Crystal, System, Functional, Remark, "Gibbs energy barrier at 25 °C (largest rise from the reactants or any minimum reached first, even off the path) [kJ/mol]", "Log10 of the Eyring rate per bond in s⁻¹ (25 °C, 1 mol/L of preassociated etchant)"
the aqueous oxidation of the Ge-Ge bond of GeH2(OH)-GeH3 (a cluster model of germanium) by H2O2 with HCl, "3 further explicit waters, etchant at 1 mol/L, its parts already together, multistep oxidation", ωB97M-V/C-PCM//B3LYP-D4, "this method missed its lab check; probably too high, as this functional overestimates saddles with a long O-O bond; ωB97M-V's barriers for Ge and SiGe are far above those from measured etch rates", 111.0, -6.7